First-principles data

Crystal  System  Functional  Remark  Result
SiO₂(101) (α-cristobalite, 4.9 single silanols/nm²)  band of the Si-O stretch of OH bonded to Si (mixed with the motion of the slab's own bonds; the lower in wavenumber of 2 such; one mode per cell) at the reacting site after the step O-H* + SiPh(OMe)3 → O-SiPh(OMe)2* + MeOH, cell area 1.6 nm²  DFT-PBEsol  the product may have lower forms  mean length of the stretching bonds 1.628 Å
hydroxyl-terminated monoclinic HfO₂(-111) with 2.3 terminal and 2.3 bridged OH per nm²  band of the O-H stretch of weakly hydrogen-bonded OH bonded to two Hf (one mode per cell) at the reacting site after the step OH* + aniline → NHPh* + H2O, cell area 1.3 nm²  DFT-PBEsol  the product may have lower forms  mean length of the stretching bonds 0.992 Å
Cl-terminated Si₀.₅Ge₀.₅(100)-(2×1) (one Cl per dimer atom)  band of the Si-Cl stretch of Cl bonded to Si (mixed with the motion of the slab's own bonds; 4 modes per cell), cell area 1.2 nm²  rev-vdW-DF2  one random arrangement of the alloy  mean length of the stretching bonds 2.061 Å
Si(110) slab with H atoms on the remaining surface sites  band of the Si-H stretch of SiH bonded to Ge and two Si (one mode per cell) at the reacting site before the step SiH2Cl2(g) → SiH2Cl* + Cl* (at two bonded surface atoms (bare Ge and bare Ge)), cell area 1.3 nm²  r2SCAN+rVV10  -  mean length of the stretching bonds 1.497 Å; Cartesian force constant between the bond's two atoms (along the bond) 15.6 eV/Å²
β-Si₃N₄(0001) with surface densities of 6.0 nm⁻² for NH₂ and 6.0 nm⁻² for NH  band of the symmetric N-H stretch of weakly hydrogen-bonded NH2 bonded to Si (5 modes per cell) at the reacting site before the step N-H* + Hf(NEtMe)4 → N-Hf(NEtMe)3* + HNEtMe, cell area 1.5 nm²  DFT-PBEsol  -  mean length of the stretching bonds 1.023 Å
bare Ru(0001)  band of the Al-Cl stretch of Cl bonded to Al (one mode per cell) at the reacting site after the step AlCl3 → AlCl2* + Cl*, 1.0 nm² cell  rev-vdW-DF2  the product may have lower forms  mean length of the stretching bonds 2.111 Å
AlN(10-10), with one NH2 on each top Al and one H on each top N  band of the Al-N stretch of NH2 bonded to Al and Hf (one mode per cell) at the reacting site after the step N-H* + Hf(NEtMe)4 → N-Hf(NEtMe)3* + HNEtMe, 0.9 nm² cell  rev-vdW-DF2  the product may have lower forms  mean length of the stretching bonds 1.889 Å
W(110), with half a layer of O in threefold hollows (2×1)  band of the antisymmetric W-O stretch of O bonded to three W (the higher in wavenumber of 2 such; 8 modes per cell), cell area 1.1 nm²  DFT-PBEsol  -  mean length of the stretching bonds 2.054 Å
a-Si₂N₂O with NH₂, OH and NH surface densities of 1.7, 3.4 and 3.4 nm⁻²  band of the O-H stretch of hydrogen-bonded OH bonded to Si (the higher in wavenumber of 2 such; one mode per cell), cell area 1.2 nm²  r2SCAN+rVV10  one small patch, and a learned potential made the glass  mean length of the stretching bonds 0.968 Å; Cartesian force constant between the bond's two atoms (along the bond) 45.2 eV/Å²; hydrogen-bond length from H to O 1.83 Å
fluorinated rutile GeO2(110), with 5.6 terminal F and 5.6 bridging F per nm²  band of the Ge-F stretch of F bonded to Ge (6 modes per cell), cell area 1.1 nm²  DFT-PBEsol  -  mean length of the stretching bonds 1.726 Å
Ge(100)-(2×1), with one H on each dimer atom  band of the symmetric N-C stretch of CH3 bonded to N (mixed with the rock of CH3 bonded to N; 3 modes per cell) at the reacting site after the step Ge-H* + Hf(NMe2)4 → Ge-Hf(NMe2)3* + HNMe2, 1.3 nm² cell  r2SCAN+rVV10  the product may have lower forms  mean length of the stretching bonds 1.450 Å; Cartesian force constant between the bond's two atoms (along the bond) 20.1 eV/Å²; share of the named motion in the band 52 %
GaAs(100)-(2×2), ending in As dimers with one H each  band of the As-H stretch of AsH bonded to As and two Ga (4 modes per cell), cell area 1.3 nm²  rev-vdW-DF2  -  mean length of the stretching bonds 1.530 Å
clean alpha-Al₂O₃ (0001)  band of the symmetric Si-C stretch of CH3 bonded to Si (mixed with the motion of the slab's own bonds; one mode per cell) at the reacting site after the step SiMe3(NMe2) → SiMe3* + NMe2*, cell area 1.4 nm²  rev-vdW-DF2  the product may have lower forms  mean length of the stretching bonds 1.875 Å
GaN(10-10), with one F on each top Ga and one H on each top N  band of the Ga-F stretch of F bonded to Ga (6 modes per cell), 1.0 nm² cell  rev-vdW-DF2  -  mean length of the stretching bonds 1.792 Å
amorphous InGaZnO₄ surface with 6.9 OH groups per nm²  band of the O-H stretch of OH bonded to Ga and In (2 modes per cell), cell area 1.2 nm²  DFT-PBEsol  one small patch, and a learned potential made the glass  mean length of the stretching bonds 0.974 Å